Computed values

At the r²SCAN+rVV10 with HSE06 band edges level, Fddd BaAu2P4(011) on I41/amd ZrSiO4(100) shows a barrier height for holes going from the film to the substrate of 3.77 eV and a barrier height for electrons going from the substrate to the film of -1.95 eV.

At the r²SCAN with HSE06 band edges level, the TaC/β-Ga₂O₃(100) contact (remark: this method failed its lab check) shows an n-type Schottky barrier of 0.04 eV and a p-type Schottky barrier of 4.14 eV.

At the r²SCAN+rVV10 with HSE06 band edges level, I-43d Cu15Si4(100) on P3221 CaIr2P2(10-10) (remark: this method failed a lab check: a barrier's change between two metals on one substrate) shows an n-type Schottky barrier of 0.51 eV and a p-type Schottky barrier of 0.16 eV.

According to r²SCAN+rVV10, the Cr(110)–MgTiO₃(10−14) interface (remark: this method failed a lab check: a work of adhesion's change between two substrates) has an ideal work of separation of 1.94 J m-2, an effective work of adhesion min(W_sep, 2γ_metal) of 1.94 J m-2 and an equilibrium contact angle of 112 deg.

According to r²SCAN+rVV10 with HSE06 band edges, Fm-3m LaN(100) on I41/amd TiO2(112) has a barrier height for holes going from the film to the substrate of 3.05 eV and a barrier height for electrons going from the substrate to the film of 0.10 eV.

At the DFT-r2SCAN level, the Mo₃S₄/Ge(001) contact shows an energy per unit interface area of 0.74 J m-2.

At the DFT-HSE06 level, a CdZnTe₂(112) [zincblende (110)]/AgInTe₂(110) junction, coincidence cell 2 (remark: not checked against measurements) shows a barrier height for holes going from the film to the substrate of -0.20 eV and a barrier height for electrons going from the substrate to the film of 0.53 eV.

At the r²SCAN+rVV10 with HSE06 band edges level, an Y₂GeO₅(10-1)/KBr(100) junction shows a barrier height for holes going from the film to the substrate of -0.09 eV and a barrier height for electrons going from the substrate to the film of 0.26 eV.

According to DFT-r2SCAN, NiGe(212)/Ge(001) contact with Sb dopant atoms on interfacial Ge sites (sheet concentration of 1.55×10¹⁴ atoms/cm²) (remark: the Fermi level reaches a band edge; an idealized interface; this method failed its lab check) has a change in n-type Schottky barrier height (doped − undoped) of -0.10 eV.

According to r²SCAN+rVV10, CuAlSe₂(101)/tetragonal GeO₂(110) has an ideal work of separation of 1.06 J m-2, a shortest film–substrate distance of 1.89 Å and an interface dipole of 0.11 eV.

According to r²SCAN+rVV10, YPO₄(100)/cubic HfO₂(111) has an ideal work of separation of 1.48 J m-2, a shortest film–substrate distance of 2.12 Å and an interface dipole of 0.32 eV.

At the r²SCAN+rVV10 with HSE06 band edges level, a Sc₂O₃(100)/PbS(100) junction shows a barrier height for holes going from the film to the substrate of -2.68 eV.

According to r²SCAN+rVV10, Pd(110)/YF₃(010) has a shortest film–substrate distance of 2.28 Å and an interface dipole of 0.41 eV.

According to DFT-r2SCAN, the V₃Rh/GaAs(001) contact has an energy per unit interface area of 0.70 J m-2.

According to DFT-r2SCAN, the CoSi/Si(111) contact, with interfacial O has an energy per unit interface area of 0.23 J m-2.

At the r²SCAN+rVV10 level, SrGeO₃(11-1)/Bi₂O₂Te(112) shows an ideal work of separation of 0.60 J m-2, a shortest film–substrate distance of 2.28 Å and an interface dipole of -0.12 eV.

According to r²SCAN+rVV10 with HSE06 band edges, Imma BaAg2(011) on I-42m Zr3GeO8(101) (remark: this method failed a lab check: a barrier's change between two metals on one substrate) has an n-type Schottky barrier of 1.27 eV and a p-type Schottky barrier of 4.45 eV.

At the r²SCAN+rVV10 with HSE06 band edges level, a CaSe(100)/Te(10-10) junction shows a barrier height for holes going from the film to the substrate of -0.69 eV and a barrier height for electrons going from the substrate to the film of 1.75 eV.

According to r²SCAN+rVV10 with dielectric-dependent hybrid r²SCAN band edges, an AgInSe₂(110)/cubic CdSe(110) junction (remark: not checked against measurements) has a barrier height for holes going from the film to the substrate of 0.49 eV and a barrier height for electrons going from the substrate to the film of -0.22 eV.

According to DFT-r2SCAN, the YC₂/β-Ga₂O₃(100) contact has an energy per unit interface area of -1.43 J m-2.

At the r²SCAN+rVV10 level, WC(10-10)/WSi₂(001) shows an ideal work of separation of 3.63 J m-2, a shortest film–substrate distance of 1.83 Å and a contact potential difference Φ(film) − Φ(substrate) of 0.84 eV.

According to r²SCAN+rVV10 with HSE06 band edges, P-3m1 Cs2PtC2(10-10) on P63mc GaN(11-20) has a barrier height for holes going from the film to the substrate of 3.42 eV and a barrier height for electrons going from the substrate to the film of 1.73 eV.

At the DFT-r2SCAN level, the PtGe₂/CdSe(0001) contact shows an energy per unit interface area of 0.89 J m-2.

According to r²SCAN with HSE06 band edges, the NiP/InGaAs₂(001) contact (remark: this method failed its lab check) has an n-type Schottky barrier of 0.03 eV and a p-type Schottky barrier of 0.49 eV.